{"compound": "monoclinic Ag₄C₄N₄Te₃S", "space_group": "Pm", "method": "Hartree-Fock", "optical absorption threshold at 10 per micron [eV]": 8.933, "spectral reflectance at 589 nm [%]": 6.879, "n at 589 nm": 1.711, "n at 193 nm": 1.880, "absorption index k at 193 nm": 0.000}
{"compound": "trigonal ScSnIO₆", "space_group": "P312", "method": "HSE06", "optical absorption threshold at 10 per micron [eV]": 2.808, "spectral reflectance at 589 nm [%]": 20.75, "n at 589 nm": 2.673, "absorption index k at 589 nm": 0.003, "n at 193 nm": 2.550, "absorption index k at 193 nm": 1.271}
{"compound": "rhombohedral CuSiBiS", "space_group": "R3m", "method": "PBE0", "optical absorption threshold at 10 per micron [eV]": 2.515, "spectral reflectance at 589 nm [%]": 32.81, "n at 589 nm": 3.660, "absorption index k at 589 nm": 0.271, "n at 193 nm": 2.094, "absorption index k at 193 nm": 2.034}
{"compound": "monoclinic Sn₃PbO₈", "space_group": "Pm", "method": "PBEsol", "optical absorption threshold at 10 per micron [eV]": 2.397, "spectral reflectance at 589 nm [%]": 19.69, "n at 589 nm": 2.537, "absorption index k at 589 nm": 0.355, "n at 193 nm": 2.198, "absorption index k at 193 nm": 0.554}
{"compound": "tetragonal CO₂", "space_group": "P4₂/mnm", "system": "under 2 GPa pressure", "method": "MVS", "optical absorption threshold at 10 per micron [eV]": 9.030, "spectral reflectance at 589 nm [%]": 4.505, "n at 589 nm": 1.539, "absorption index k at 589 nm": 0.000, "n at 193 nm": 1.716, "absorption index k at 193 nm": 0.000, "observed": "CO2 (solid, Pa-3) at ambient pressure: refractive index = 1.41 (at 589 nm)"}
{"compound": "Cs2RbSbF6", "space_group": "Fm-3m", "method": "PBE0", "optical absorption threshold at 10 per micron [eV]": 5.968, "spectral reflectance at 589 nm [%]": 4.596, "n at 589 nm": 1.546, "absorption index k at 589 nm": 0.000, "n at 193 nm": 2.052, "absorption index k at 193 nm": 0.602}
{"compound": "BeHgCdS3", "space_group": "Imm2", "method": "PBEsol", "optical absorption threshold at 10 per micron [eV]": 2.294, "spectral reflectance at 589 nm [%]": 26.45, "n at 589 nm": 3.085, "absorption index k at 589 nm": 0.300, "n at 193 nm": 2.391, "absorption index k at 193 nm": 1.924}
{"compound": "monoclinic LuGaCl₆", "space_group": "C2", "system": "same cell size and shape as InGaCl₆", "method": "DD-r2SCANH", "optical absorption threshold at 10 per micron [eV]": 6.910, "spectral reflectance at 589 nm [%]": 7.559, "n at 589 nm": 1.758, "absorption index k at 589 nm": 0.000, "n at 193 nm": 2.055, "absorption index k at 193 nm": 0.000}
{"compound": "monoclinic InGaAl₄As₄P₂", "space_group": "Cm", "method": "r²SCAN", "optical absorption threshold at 10 per micron [eV]": 2.920, "spectral reflectance at 589 nm [%]": 29.59, "n at 589 nm": 3.383, "absorption index k at 589 nm": 0.085, "n at 193 nm": 1.397, "absorption index k at 193 nm": 2.782}
{"compound": "tetragonal BeMnS₂", "space_group": "I-42d", "method": "PBEsol", "optical absorption threshold at 10 per micron [eV]": 1.893, "spectral reflectance at 589 nm [%]": 35.76, "n at 589 nm": 3.622, "absorption index k at 589 nm": 1.091, "n at 193 nm": 2.332, "absorption index k at 193 nm": 1.119}
{"compound": "beta-RbCuC₂", "method": "r²SCAN", "optical absorption threshold at 10 per micron [eV]": 2.266, "spectral reflectance at 589 nm [%]": 19.43, "n at 589 nm": 2.564, "absorption index k at 589 nm": 0.167, "n at 193 nm": 1.528, "absorption index k at 193 nm": 0.348}
{"compound": "cinnabar CdTe", "space_group": "P3₁21", "system": "strained +1.2% in shear between [11-20] and [0001]", "method": "PBEsol", "optical absorption threshold at 10 per micron [eV]": 2.088, "spectral reflectance at 589 nm [%]": 42.98, "n at 589 nm": 4.751, "absorption index k at 589 nm": 0.504, "n at 193 nm": 1.081, "absorption index k at 193 nm": 1.967, "observed": "unstrained CdTe (F-43m): refractive index = 2.67 (infrared)"}
{"compound": "antimonselite (Sb₂Se₃)", "method": "HSE06", "optical absorption threshold at 10 per micron [eV]": 1.752, "spectral reflectance at 589 nm [%]": 46.77, "n at 589 nm": 5.026, "absorption index k at 589 nm": 1.206, "n at 193 nm": 1.066, "absorption index k at 193 nm": 1.907, "observed": "refractive index = 5.132 (at 633 nm, crystalline state, ellipsometry)"}
{"compound": "cubic MgZnC", "space_group": "P-43m", "method": "LDA", "optical absorption threshold at 10 per micron [eV]": 2.280, "spectral reflectance at 589 nm [%]": 32.90, "n at 589 nm": 3.648, "absorption index k at 589 nm": 0.378, "n at 193 nm": 1.932, "absorption index k at 193 nm": 2.897}
{"compound": "Ba2CuInO3S", "space_group": "P4/nmm", "system": "+4.5% shear strain between [110] and [001]", "method": "HSE06", "optical absorption threshold at 10 per micron [eV]": 3.647, "spectral reflectance at 589 nm [%]": 16.52, "n at 589 nm": 2.364, "absorption index k at 589 nm": 0.103, "n at 193 nm": 2.468, "absorption index k at 193 nm": 0.779}
{"compound": "tetragonal MoO₃", "space_group": "P-42₁m", "method": "r²SCAN", "optical absorption threshold at 10 per micron [eV]": 2.896, "spectral reflectance at 589 nm [%]": 21.23, "n at 589 nm": 2.709, "absorption index k at 589 nm": 0.015, "n at 193 nm": 1.745, "absorption index k at 193 nm": 0.913, "observed": "MoO3 (Pnma): refractive index = 2.3"}